Task: estimate the GGA-PBEsol result for the neutral point defect Vac_{Ni} (14-fold site) in cubic Ni20B6Sn3 (No. 225) (29-site supercell).
Answer: highest spin moment of any atom 0.000 μ_B

Q: What does r²SCAN give for tetragonal ordered Hf0.5Zr0.5O2 (No. 115)?
A: The volume per atom is 11.1 A^3/atom.

Task: estimate the PET-OMat-S (machine-learned potential) result for a neutral Ti vacancy in TiNbSi4 (Amm2) (30-atom cell, from the pure elements).
Answer: ΔEf 2.72 eV

Task: estimate the GGA-PBE result for ScCu2InO4 (P2/m).
Answer: theoretical largest gap near EF 1.261 eV and theoretical E_gap (HOMO-LUMO) 1.261 eV

Task: estimate the MACE-MPA-0 (machine-learned potential) result for the neutral point defect Vac_{Si} (site 1 of 2) in trigonal SnSi5C6 (No. 157) (36-atom simulation cell, with respect to the elemental phases).
Answer: ΔEf 5.84 eV

Task: estimate the r²SCAN result for a (110)-oriented rock-salt LiCl surface (9.0 Å thick film).
Answer: ionisation energy 6.93 eV

Task: estimate the GGA-PBEsol result for a (010)-oriented monoclinic ordered Ge0.5Si0.5O2 surface (No. 14) (8.6 Å thick film).
Answer: EA 5.49 eV

Task: estimate the GGA-PBE result for a (110)-oriented InSb surface (4.7 Å thick film).
Answer: ionisation energy 4.80 eV
As measured, it has an ionisation energy of 4.77 eV (single crystal, (110) face, 300 K, p-type, 5e14 cm-3, photoelectric emission).

Q: What does r2SCAN+rVV10 give for the neutral point defect F_{i} in zinc-blende Si0.5Ge0.5 (No. 216) (32-site supercell)?
A: The theoretical largest gap near EF is 0.466 eV and the theoretical E_gap (HOMO-LUMO) is 0.000 eV.
In experiments on Si0.5Ge0.5 (alloy, amorphous), the optical gap is 1.43 eV (film, hydrogenated a-Si,Ge:H, about 50 at.% Ge, magnetron sputtered, Tauc plot).

Task: estimate the GGA-PBEsol result for the (100) surface of Ga3PAs2 (I-4m2) (5.9 Å film).
Answer: γ_surf 0.79 J/m2

Task: estimate the r²SCAN result for a (010)-oriented monoclinic ordered PtSSe0.5Te0.5 surface (No. 8) (3.8 Å thick film).
Answer: EA 4.31 eV

Q: What does GGA-PBE give for the neutral point defect Va_{O} (next to 3 Lu and 1 V) in rhombohedral LuFeVO4 (No. 160) (28-site supercell)?
A: The spin polarisation of the electronic states near the Fermi level is -27.93 %, the total magnetic moment per cell is 23.88 μ_B and the highest spin moment of any atom is 3.579 μ_B.

Task: estimate the r²SCAN result for hcp Hf (No. 194).
Answer: DOS within ~0.2 eV of EF 0.664 states/eV per atom and average electron speed at the Fermi level 4.612 10⁵ m/s

Q: What does GGA-PBE give for rhombohedral ordered In0.5Ga0.5AlSe3 (No. 146)?
A: The formation energy per atom is -0.59 eV/atom.

Q: What does HSE06@PBE give for a (100)-oriented tetragonal MgTaNbO6 surface (No. 113) (7.1 Å thick film)?
A: The ionisation energy is 9.11 eV.

Task: estimate the GGA-PBE result for a neutral Si vacancy (site 4 of 5) in W4GeSi7 (Amm2) (24-atom cell).
Answer: DOS within ~0.4 eV of EF 0.343 states/eV per atom

Q: What does SevenNet-0 (machine-learned potential) give for orthorhombic Cs2Pd3Se4 (No. 69)?
A: The formation energy per atom is -0.76 eV/atom.

Q: What does GGA-PBEsol give for a (11-20)-oriented rhombohedral ordered Hg0.5Zn0.5Se surface (No. 160) (10.4 Å thick film)?
A: The γ_surf is 0.24 J/m2.

Q: What does r²SCAN give for a (010)-oriented orthorhombic Ta2NbN3 surface (No. 38) (8.8 Å thick film)?
A: The theoretical electronic band gap is 0.00 eV.

Q: What does GGA-PBEsol give for the neutral point defect H_{i} in hexagonal Fe2Se3O9 (No. 176) (28-atom simulation cell, with respect to the elemental phases) (remark: not the ground state; doubtful: the run may have ended in a false, metastable or unconverged electronic or spin state)?
A: The ΔEf is 0.38 eV.

Task: estimate the r2SCAN+SOC result for a (001)-oriented tetragonal PaC2 surface (No. 139) (6.1 Å thick film).
Answer: DOS within ~0.2 eV of EF 1.307 states/eV per atom

Task: estimate the GGA-PBE result for Zn2SSe (P3m1).
Answer: formation energy per atom -0.74 eV/atom

Q: What does GGA-PBEsol give for a (11-20)-oriented rhombohedral Sc2Ni2SnTe surface (No. 160) (4.3 Å thick film)?
A: The mean nearest-neighbour (NN) spacing is 2.422 angstrom, the geometric slab thickness excluding atomic radii is 2.536 angstrom and the shortest interatomic distance d_min is 2.317 angstrom.

Task: estimate the r²SCAN result for a (110)-oriented orthorhombic TiSnSe4 surface (No. 74) (7.8 Å thick film).
Answer: ionisation energy 5.95 eV